monoclinic ZrO2 in P21/c, La on Zr's site, charge 0, spin 1/2, about C1 symmetry, nucleus: Zr with 7 O at 2.03 to 2.33 Å, 3.93 Å from the atom with the most spin by r2SCAN on HSE06 geometries (remark: a lower, rearranged state exists; the isotropic part lacks core polarization; in a test radical the isotropic part was over 25% off the all-electron value) => ⁹¹Zr anisotropic hyperfine coupling constant b (A∥ = a + 2b) -3.90 MHz